DFT results

With Boltzmann equation in r2SCAN+D4, we obtain for GeSi2As (R-3m) (temperature: 300) a Tr(κ_L)/3 at 300 K from DFT (r2SCAN) and the Boltzmann transport equation of 37.74 W/mK, a vdW-corrected r2SCAN phonon thermal conductivity κ_ph in the direction of poorest heat conduction at 300 K of 3.01 W/mK, a lattice thermal conductivity anisotropy ratio κ_max/κ_min at 300 K (BTE, r2SCAN) of 18.31, a mean phonon Γ/ω (r2SCAN+vdW, 300 K) of 0.4 % and a fractional contribution of intermode tunnelling to κ_ph at T = 300 K from the phonon Boltzmann equation in r2SCAN of 0.34 %.
With r²SCAN, we obtain for monoclinic Ga7BN8 (Cm) a bulk modulus K of 209 GPa.
With r2SCAN+U, we obtain for monoclinic Lu2CuMnO6 (P21/c) a formation energy per atom of -2.71 eV per atom.
With r²SCAN, we obtain for the CdSnP2 chalcopyrite (111) surface (remark: may be polar) a specific surface energy of 0.80 J m-2.
Calculations on chalcopyrite CdGeAs2 (I-42d) (start: r²SCAN, carriers: holes) with G₀W₀@r2SCAN, with spin-orbit coupling where it matters, averaged at 300 K, over all directions yield a G₀W₀ mean hole effective mass m_h* of 0.19 mₑ. When it is measured, the hole mass is 0.3 m_e (chalcopyrite, 300 K).
Calculations on tetragonal Y2Sn2O5S2 (I4/mmm) with r2SCAN+rVV10 yield an average volume per atom of 16.1 Å³/atom.
Calculations on SnTaS2 (P63/mmc) with GGA-PBEsol yield a magnetic moment per atom of 0.00 μ_B/atom.
With r2SCAN, for the best-conducting or the mean polarisation, we obtain for cubic Hg2In3 (I-43d) an energy of the lowest-lying plasmon mode for the most conducting or the mean polarization of 9.94 eV.
With perturbation theory (r2SCAN), we obtain for monoclinic Ag2ZnGeTe4 (Pc) (temperature: 900, bands: hse06, carriers: holes, doping: 19) an ε_inf specified in the AMSET settings of 10.5.
Calculations on BaB3N3F2 (P321) with the Bethe-Salpeter equation (on r2SCAN's bands) yield a S_1 exciton binding energy (BSE) of 1.156 eV, an energy of the first bright exciton relative to the lowest singlet exciton of 0.000 meV, an energy of the first non-dark singlet exciton relative to the lowest singlet of 0.000 meV, a total oscillator strength f_tot of the first bright exciton of 12.20 per nm³, a lowest bright exciton oscillator strength for optimally polarised light of 18.3 per nm³ and a ΔE_ST of 110.5 meV.
Calculations on orthorhombic HfO2 (Pnma) with r2SCAN0 yield a calculated bandgap energy of 7.46 eV. In the lab, HfO2 (phase not stated) shows a band gap of 5.78 eV.
Calculations on monoclinic KTlIn2TeSe3 (C2) (temperature: 300) with Boltzmann equation in r2SCAN+rVV10 yield a Tr(κ_L)/3 at 300 K from DFT (r2SCAN) and the Boltzmann transport equation of 0.50 W/mK, a lattice thermal conductivity along the least conductive direction at 300 K (BTE, r2SCAN) of 0.27 W/mK, a lattice thermal conductivity anisotropy ratio κ_max/κ_min at 300 K (BTE, r2SCAN) of 3.42, a mean relative phonon linewidth at 300 K (BTE, r2SCAN) of 5.40 % and a fractional contribution of intermode tunnelling to κ_ph at T = 300 K from the phonon Boltzmann equation in r2SCAN of 19.00 %.